crystal  method  remark  result
HfNi2Si2 on a β-Ga2O3(001) substrate  r2SCAN with HSE06 band edges  this method failed its lab check  electron barrier height 0.24 eV; hole barrier height 3.95 eV
F-43m LuNiSb(110) on P-4m2 InGaSb2(100) [zincblende (110)]  r2SCAN+rVV10 with HSE06 band edges  -  valence band lineup (film measured from the substrate) 0.38 eV; conduction band lineup (film measured from the substrate) 0.61 eV
film of R-3m SrCN2(01-12) on Pmc2_1 ScAlN2(110) [wurtzite (10-10)]  r2SCAN+rVV10 with HSE06 band edges  -  valence band lineup (film measured from the substrate) -0.73 eV; conduction band lineup (film measured from the substrate) -0.53 eV
crystalline ScTa/amorphous Al2O3 stack, with 2 O/nm² at the interface  r²SCAN  a learned potential made the glass; this method failed its lab check  metal gate effective work function 3.544 eV
R-3m Bi(0001)/Fm-3m NbN(100)  r2SCAN+rVV10  -  work of separation per unit area 0.73 J/m2; minimum atom–atom distance between film and substrate 2.99 Å; ΔΦ (film relative to the substrate) 0.89 eV
Cmcm YSi(001) on P63/mmc Ho(10-11)  r2SCAN+rVV10  -  work of separation per unit area 2.07 J/m2; minimum atom–atom distance between film and substrate 2.81 Å; ΔΦ (film relative to the substrate) -0.07 eV
F-43m AlP(110) on P-4m2 Ga2AsP(112) [zincblende (110)], fit 2  r2SCAN+rVV10  -  work of separation per unit interface area 2.08 J/m2; d_min across the interface 2.37 Å; interface dipole barrier -0.06 eV
P21/c ZrO2(11-1) on Cmc21 Ag2GeS3(100)  r2SCAN+rVV10  -  work of separation per unit area 0.41 J/m2; minimum atom–atom distance between film and substrate 2.38 Å; potential step due to the interface dipole -0.31 eV